DFT results

asymmetric Σ75 boundary between bcc Mo grains with (3 4̄ 0) and (2 1̄1 10) boundary planes, misorientation 52.2°, with an interstitial H atom, site ranked 66 of 210 from the most stable by a learned potential, 0.67 solute atoms per nm²
functional: PBEsol + Landauer transport
remark: the same calculation in r2SCAN missed its lab check on pure metals' clean boundaries
solute-induced increase in specific grain boundary resistance: 0.014 fΩ m²
area-normalized resistance: 0.920 fΩ m²
⟨R⟩ for electrons impinging from the (3 4̄ 0) grain: 53.2 %
⟨R⟩ for electrons impinging from the (2 1̄1 10) grain: 52.4 %
conductance per area from the Landauer formula: 0.5739 ×10¹⁵ S/m²

RhAl in Pm-3m, N migration by the interstitial mechanism
functional: r2SCAN+rVV10 + harmonic transition-state theory on rescaled r2SCAN geometries and vibrations
remark: not checked against measurements; most of the impurity would be trapped at vacancies, so a measured diffusivity would be lower
log₁₀[D(100 °C)/(m² s⁻¹)]: -9.1
log₁₀[D(400 °C)/(m² s⁻¹)]: -8.1
log₁₀[D(800 °C)/(m² s⁻¹)]: -7.7
diffusion activation energy Q (from the slope of the Arrhenius plot at 400 °C): 0.16 eV
log10 of the diffusion pre-exponential factor D0 (m²/s) at 400 °C: -7.0

amorphous Al2O3 with 7.2 OH per nm², reaction Mo(CO)6 → Mo(CO)5* + CO at a full inhibitor layer of bis(dimethylamino)dimethylsilane (bound by SiMe2(NMe2)2 + H* → SiC4H12N* + C2H7N; 1.8 per nm²), 1.11 nm² cell
functional: r2SCAN+rVV10
remark: one patch of a glass that a learned potential made; the slab has a lower form
qB(reacting O, TS) from Bader charge analysis: -1.40 e
qB(reacting Mo, TS) from Bader charge analysis: 1.48 e
qB(reacting C, TS) from Bader charge analysis: 1.11 e

isolated slab with 2 metal-atom layers built from bulk ferroelectric Pca21 HfO₂ in the (001) orientation, polar axis c, with 1 × (F⁻ added on the positive face and O replaced by F on the negative face) per 26 Å² cell, faces named by its polarization as cut
functional: r2SCAN+rVV10
remark: not checked against measurements; the film left that phase as it relaxed, and what it became depends on the search
half the slab's total excess 2D stress along the 5.01 Å lattice vector (tensile positive): -0.37 N/m
excess in-plane normal force per unit width per face perpendicular to the 5.01 Å cell edge (positive in tension): -1.25 N/m
absolute off-diagonal in-plane component of the excess stress tensor per face, with one axis along the 5.01 Å cell edge: 1.04 N/m

Rh₂Si in Pnma, no. 62, (010) top surface, current along [100], single crystal with fully diffuse surfaces
functional: r2SCAN + a Boltzmann size-effect model
remark: not checked against measurements; its bulk resistivity comes from a calculation that missed its lab check
resistivity at 295 K for a film thickness of 5 nm: 76.1 μΩ cm
resistivity at 295 K for a film thickness of 10 nm: 68.0 μΩ cm
resistivity at 295 K for a film thickness of 20 nm: 64.0 μΩ cm

S on Zr's site in free-standing monolayer 1T-ZrS2
functional: HSE06
remark: not checked against measurements
formation energy when neutral (from α-S and hcp Zr): 7.02 eV
formation energy at q = 0 under zirconium-rich conditions: 9.66 eV
formation energy at q = 0 under sulfur-rich conditions: 1.72 eV

alpha-BeO, cobalt replacing beryllium (Co_{Be})
functional: r2SCAN with HSE06 band edges
remark: less sure for a partly filled d or f shell; an unsure finite-size correction; the host's gap may be too narrow; this method missed its lab check
(−2/−3) triple acceptor level above the valence band: 8.91 eV
(−2/−3) triple acceptor level below the conduction band: 0.66 eV

dissociative (e,2e) reaction of gas-phase NI₃ leading to neutral NI₂ and the I⁺ ion
functional: ωB97M-V//ωB97X-D3(BJ)
remark: not checked against measurements
thermochemical onset at 0 K: 11.27 eV